the aqueous cleavage of the Si-O bond of Si(OH)2-O in the ring Si(OH)2O(SiH2O) (a cluster model of strained SiO2) by HF with H3PO4, 3 further explicit waters, etchant at 1 mol/L, its parts already together, associative path; r2SCAN-D4/SMD//B3LYP-D4 (remark: this method missed its lab check; in ωB97M-V/SMD it lies below a neighboring minimum, so is no barrier from that side); ΔG_TS2 (Si-O breaking + H transfer, T = 25 °C, relative to the free reactants) -34.3 kJ mol⁻¹
non-crystalline Ga-Zn oxide of metal composition Ga:Zn = 5:1, O atom (bonded to 3 Ga; 3.07 Å from the defect) at interstitial H (charge +1; as a hydroxyl; nearest metals Ga at 2.4 Å, Ga at 2.4 Å, Ga at 2.6 Å, Zn at 2.7 Å and Zn at 3.1 Å); HSE06 on r2SCAN geometries (remark: such values missed their lab check; a learned potential made the glass); ¹⁷O quadrupole coupling constant (C_Q) 5.95 MHz
CH₃CCH₂* dissociation to CH₃CCH* and H* on NiSi(010) with mixed Ni/Si termination (indexed with b < a < c); RPBE//rev-vdW-DF2 (remark: not checked against measurements); ΔE of reaction with adsorbates at infinite separation -0.18 eV
2H-MoTe₂ (space group P63/mmc) with Ta replacing 4.17% of the Mo atoms (5.4×10²⁰ cm⁻³), layered bulk, neutral dopants in a periodic supercell, undoped r2SCAN+rVV10 lattice parameters, without SOC; TASK on r2SCAN+rVV10 geometries (remark: the same calculation in HSE06 missed its lab check; the sampled k-points may miss some valleys); absorption-edge blueshift for the pristine host with as many holes and a uniform compensating background 0.103 eV; m*_h,opt of the undoped host at matched carrier density with jellium compensation 1.13 m_0; bare plasma frequency ω_p of the pristine host at equal hole density in a uniform neutralising background 0.812 eV
the reaction CH2CCH(CH2)O* → CH2CH(O)CCH* + H* on Rh(100); harmonic transition-state theory on RPBE//rev-vdW-DF2; log10 k_f(200 °C) in s⁻¹ 10.6; log10 k_f(300 °C) in s⁻¹ 11.1; log10 k_f(400 °C) in s⁻¹ 11.4; log10 of the reverse rate coefficient in s⁻¹ per surface site at 300 °C, for unit coverages of the reacting species 7.1
β-Si₃N₄(0001) functionalized with NH₂ at 6.0/nm² and NH at 6.0/nm², band of the antisymmetric N-H stretch of weakly hydrogen-bonded NH2 bonded to Si (the higher in wavenumber of 2 such; one mode per cell) at the reacting site after the step N-H* + HfI4 → N-HfI3* + HI, in-plane cell area of 1.5 nm²; rev-vdW-DF2 (remark: the product may have lower forms); mean bond distance of the stretching bonds 1.017 Å
Hf (P6₃/mmc), under uniaxial tension along [101̄0], all other stress components relaxed; DFT (r2SCAN); minimum eigenvalue of the acoustic tensor at 5% tensile strain 40.6 GPa
Al(CH₃CH(CH₂)CH₃)F₂ adsorbate on NiAl(100) with Al termination; detailed balance with unit sticking on RPBE//rev-vdW-DF2 (remark: the same calculation in rev-vdW-DF2 missed its lab check on binding energies); log10 k_des (s⁻¹) at 200 °C 0.1; log10 k_des (s⁻¹) at 300 °C 3.2; log10 k_des (s⁻¹) at 400 °C 5.4